{"formula": "Li2ZnSnS4", "sg": "Pc", "xc": "r²SCAN", "static dielectric constant used in the polaron calculation": 7.4, "average LO phonon energy [meV]": 44}
{"formula": "chalcopyrite-type CuPN2", "xc": "r2SCAN+rVV10", "static dielectric constant used in the polaron calculation": 10.2, "average LO phonon energy [meV]": 102}